Computed values

## V8Ru in I4/mmm, (101) surface, 8.4 Å film
HSE06 results
theoretical VBM–CBM gap: 0.00 eV

## ScZrNi2 in Fm-3m, (110) surface, 4.5 Å film
PBEsol results
surface energy: 1.43 J/m^2